DFT results

Calculations on fluorine interstitial impurity at the Σ75 asymmetric boundary in bcc molybdenum ((3 -4 0)/(2 -11 10), 52.2° misorientation) (rank 1 among 129 sites, lowest MLIP energy first, solute density 0.67 nm⁻²) with PBEsol + Landauer transport (remark: the same calculation in r2SCAN missed its lab check on pure metals' clean boundaries) yield a specific resistance added to the clean boundary's of 0.020 fΩ m², a specific resistance of 0.927 fΩ m², a mean electron reflection probability (incident from the (3 -4 0) grain) of 53.3 %, a mean electron reflection probability (incident from the (2 -11 10) grain) of 52.6 % and a Landauer conductance per area of 0.5717 ×10¹⁵ S/m².